[HSE12] SrPtGe3 (I4mm), at 5 GPa: density of states within about 0.2 eV of the Fermi energy = 0.248 states/eV per atom
[HSE06+D3] Zr3SeS5 (R3, No. 146): cell volume per atom = 24 Å^3/atom